With HSE12, we obtain for a (110) slab of TaNbCo [Fmmm, orthorhombic] (8.5 Å thick film) a mean density of states in a window of roughly ±0.2 eV centred on EF of 0.578 states/eV per atom.